When Zr3TiBi4 [P3m1, #156] is calculated with SevenNet-l3i5 (machine-learned potential), the bulk modulus B_0 is 71 GPa.

When VPtSe2Te2 [P-3m1] (on the lattice of TaPtSe2Te2) is calculated with rVV10, the bulk modulus B_0 is 29 GPa.

We ran DFT (PBEsol) on AgCu2SbTe4 [I-42m, #121] and found that its bulk modulus B_0 is 54 GPa.

When ScPd6In2 [P-62m, #189] is calculated with PET-MAD-S 1.6 (machine-learned potential), the bulk modulus B_0 is 118 GPa.